Computed values

With r²SCAN+rVV10, we obtain for a free-standing La₂O₃ (10-11) thin film of 6 cation layers (hexagonal, P-3m1) (indexed with a = 3.9 Å, b = 3.9 Å, c = 6.1 Å, (2×1) slab, each surface with 5 adsorbed H₂O per 55 Å²) (remark: not checked against measurements) an avg. M–OH bond length (surface OH, bound to 3 cations) of 2.51 Å, an average Bader charge on surface OH groups coordinated to 3 metal atoms of -0.75 e, an avg. M–OH bond length (surface OH, bound to 4 cations) of 2.67 Å, an average Bader charge on surface OH groups coordinated to 4 metal atoms of -0.78 e, a mean surface M–(μ_1-H₂O) distance of 2.86 Å and an average net charge from Bader analysis of surface H₂O coordinated to 1 metal center of -0.05 e.